triclinic Ba4 Ge3 O12 Si1 (P1, No. 1)
functional: DFT (r2SCAN)
remark: doubtful: it includes the strain energy of another functional's geometry
energy of mixing from BaGeO3 and BaSiO3 in the P212121 structure: 2.418 meV/atom

monoclinic Ba2 Ge1 O6 Si1 (P2₁, No. 4)
functional: r2SCAN0
remark: doubtful: it includes the strain energy of another functional's geometry
energy of mixing from BaGeO3 and BaSiO3 in the P212121 structure: 4.091 meV/atom